First-principles data

Within r²SCAN, Sr2SnO4 (P42/ncm) (-0.5% uniaxial strain along [001]) is found to have a median optical transition energy of 9.427 eV, an E$_{strained}$ − E$_{unstrained}$ of 0.211 meV atom⁻¹ and an applied uniaxial stress (σ > 0 for tension) of -0.800 GPa. Within HSE, rhombohedral LiBi$_2$NbO$_6$ (R3, No. 146) (R3-type order, 50% pairs of dissimilar atoms) is found to have a median optical transition energy of 6.856 eV. CuC2N3 (Cmcm) (+1.2% shear strain between [001] and [100]) was studied in rev-vdW-DF2, where its median optical transition energy equals 5.020 eV, its E$_{strained}$ − E$_{unstrained}$ equals 0.001 meV atom⁻¹ and its shear component of the stress tensor equals 0.003 GPa. RuO4 (C2/c) was studied in r2SCAN+D3(BJ), where its median optical transition energy equals 4.693 eV. orthorhombic Sb$_2$S$_3$ (Fddd, No. 70) was studied in GGA-PBEsol, where its median optical transition energy equals 1.778 eV. tetragonal ordered FrNa$_{0.5}$Li$_{0.5}$Se (P$\bar{4}$m2, No. 115) (+3% [100] uniaxial strain, lateral dimensions fixed) was studied in r²SCAN, where its median optical transition energy equals 5.880 eV, its E$_{strained}$ − E$_{unstrained}$ equals 3.071 meV atom⁻¹ and its applied uniaxial stress (σ > 0 for tension) equals 0.943 GPa. PbZrO3 (R-3c) (+3% shear strain between [1-100] and [0001]) was studied in HSE06+BSE, where its median optical transition energy equals 5.953 eV. ZrSeTe (I212121) was studied in r²SCAN, where its median optical transition energy equals 3.830 eV. CO2 (P42/mnm) (at 4 GPa) was studied in rev-vdW-DF2, where its median optical transition energy equals 9.062 eV. Within HSE06+D3(BJ), tetragonal NaHSe (P4/nmm, No. 129) is found to have a median optical transition energy of 7.492 eV. Within GGA-PBEsol, RaO (P63/mmc) is found to have a median optical transition energy of 6.882 eV. Within r²SCAN, rhombohedral K$_5$H$_4$F (R$\bar{3}$m, No. 166) is found to have a median optical transition energy of 7.521 eV. Within TPSS, monoclinic MgCdAgInS$_4$ (Cm, No. 8) (sheared by +5.4% between the [001] and [010] axes) is found to have a median optical transition energy of 5.458 eV, an E$_{strained}$ − E$_{unstrained}$ of 3.456 meV atom⁻¹ and a shear component of the stress tensor of 0.819 GPa. Within rMS-RPBEl, MgCd2HgS4 (I-42m) is found to have a median optical transition energy of 5.882 eV. monoclinic CuF$_3$ (C2/m, No. 12) (sheared by +3% between the [010] and [001] axes) was studied in HSE06+D3(BJ) (remark: doubtful: the result may have an error that comes from the set-up or the analysis), where its median optical transition energy equals 5.820 eV. Within HLE17, cubic NaYbF$_3$ (Pm$\bar{3}$m, No. 221) (remark: 4f levels left out) is found to have a median optical transition energy of 16.22 eV.